1. diffusion of the pair of substitutional Cl and a vacancy on Al sites in bulk CsCl-type IrAl: DFT (PBEsol) (remark: not checked against measurements) migration energy 2.31 eV